DFT results

Formula  Space group  Theory  Cell volume per atom [Å^3/atom]
AuCuSn2  P3m1, No. 156  PBEsol  20.3